Calculated properties

Mg2CdZn2Se5 (R3m, #160) / DD-RSH-CAM+SOC / calculated Eg^dir: 2.719 eV
Rb2LiIrCl6 (I4/m, #87) / HSE06 / heat of formation: -1.5 eV atom⁻¹
NbCoGa2 (P4/mmm, #123) / PET-OMat-S (machine-learned potential) / mean atomic volume: 14 Å³ per atom
CsAcTeSe (R3m), +1% uniaxial strain along [11-20] / r²SCAN / lowest optical phonon frequency at Γ (imaginary shown as negative): 45.50 1/cm / mean clamped-ion dielectric constant: 4.764 / orientationally averaged refractive index in the long-wavelength limit: 2.183